rMS-RPBEl gives Na2CdMnCl6 in R3 a net magnetic moment μ of 0.5 μB/atom.
DFT-r2SCAN gives Ti2Fe2RhPtAl2 in P-4m2 (remark: doubtful) a net magnetic moment μ of 0.1 μB/atom.
DFT-PBEsol gives CoCuSn in I4mm (at 8 gigapascals) a net magnetic moment μ of 0.2 μB/atom.
SCAN+rVV10 predicts that USbBi in P4/nmm has a net magnetic moment μ of 0.0 μB/atom.